Calculated properties

| crystal | case | method | average distance between the defect B atom and 3 neighboring C atoms [Å] |
|---|---|---|---|
| diamond (carbon) | Mg–B defect pair (MgC–BC), charge +1, C3v symmetry | RPBE at r2SCAN's lattice | 1.525 |